DFT results

Within r2SCAN shifted to the HSE06 gap, trigonal K$_2$Li$_{12}$Te$_7$ (P$\bar{3}$, trigonal) is found to have a direct absorption edge (α = 1 μm⁻¹) of 3.30 eV, a computed optical absorption onset relative to E$_g$ of 0.33 eV, a direct absorption edge (α = 10 μm⁻¹) of 3.89 eV, a direct absorption coefficient at 589 nm of 0.00 per μm and an ideal solar cell efficiency η (thickness L = 0.5 μm, direct absorption) of 2.1 %.